DFT results

When indium on a lattice site (InSi) in diamond cubic Si (charge 0, spin 1/2, about Cs symmetry, nucleus: Si with 4 Si at 2.35 to 2.36 Å, 3.72 Å from the atom with the most spin) is calculated with HSE06 (remark: the cell is far too small for this state; the isotropic part lacks core polarization), the Fermi-contact hyperfine coupling a for silicon-29 is -5.06 MHz and the anisotropic ²⁹Si hyperfine constant b (A∥ = a + 2b) is -4.16 MHz.